Crystal  Symmetry  System  Functional  Remark  me* [m₀]
GeSi₃  P2/m, #10  -  DFT-PBEsol  doubtful  0.42
Sn₄S₅Se₃  R3m, #160  -1.5% uniaxial strain along [1-100]  DFT (LDA)  doubtful: the gap is so narrow that the bands may be inverted  0.31